DFT results

Task: estimate the vdW-DF-cx result for a neutral Ag vacancy (site 7 of 7) in Ag14GaSn (Amm2) (32-atom cell, from the pure elements) (remark: doubtful: it includes the strain energy of another functional's geometry).
Answer: formation enthalpy 1.0 eV

Task: estimate the MACE-MPA-0 (machine-learned potential) result for a neutral Ge vacancy in Ag3GeS4 (Pmn21) (32-atom cell, from the pure elements).
Answer: formation enthalpy 1.2 eV

Q: What does HSE give for V_{Ca}⁰ (13-fold site) in tetragonal Ca2LaCu (P4mm) (32-atom host supercell, chemical potentials taken from the elemental phases) (remark: doubtful: it includes the strain energy of another functional's geometry)?
A: The formation enthalpy is 0.9 eV.

Q: What does GGA-PBEsol give for a neutral Co-on-Zr antisite (site 1 of 2) in HfZr3Co4 (Pmmm) (32-atom cell, from the pure elements)?
A: The formation enthalpy is 0.2 eV.

Q: What does GGA-PBEsol give for a neutral Ba interstitial in NaBa4CuC2O10 (I-42m) (36-atom cell, from the pure elements)?
A: The formation enthalpy is 2.2 eV.

Task: estimate the HSE result for Te_{i}⁰ in trigonal Hf6NiTe2 (P31m) (27-atom host supercell, chemical potentials taken from the elemental phases) (remark: doubtful: it includes the strain energy of another functional's geometry).
Answer: formation enthalpy 3.0 eV

Task: estimate the HSE result for V_{O}⁰ (site 2 of 4) in monoclinic ordered Mg0.125Zn0.875O (C2/m) (48-atom host supercell, chemical potentials taken from the elemental phases).
Answer: formation enthalpy 4.7 eV

Task: estimate the r2SCAN+SOC result for In_{Ag}⁰ in rhombohedral ordered Sc2AgIn0.5Al0.5 (R-3m) (32-atom host supercell, chemical potentials taken from the elemental phases) (remark: doubtful: it includes the strain energy of another functional's geometry).
Answer: formation enthalpy -0.4 eV

Q: What does GGA-PBEsol give for a neutral Sn vacancy in Co3BSn (Pm-3m) (35-atom cell, from the pure elements) (remark: doubtful: the cells may be in different spin or electronic states, so their differences needn't come from the stated change)?
A: The formation enthalpy is 3.5 eV.

Q: What does rMS-RPBEl give for Ni_{Se}⁰ in cubic Ni3Bi2Se2 (I2_13) (28-atom host supercell, chemical potentials taken from the elemental phases) (remark: doubtful: it includes the strain energy of another functional's geometry)?
A: The formation enthalpy is 2.4 eV.

Q: What does r²SCAN give for He_{i}⁰ in triclinic RbSnCl2I (P-1) (30-atom host supercell, chemical potentials taken from the elemental phases)?
A: The formation enthalpy is 0.2 eV.

Q: What does rev-vdW-DF2 give for N_{i}⁰ in hexagonal Pd6InSb (P-6m2) (24-atom host supercell, chemical potentials taken from the elemental phases) (remark: doubtful: it includes the strain energy of another functional's geometry)?
A: The formation enthalpy is 2.8 eV.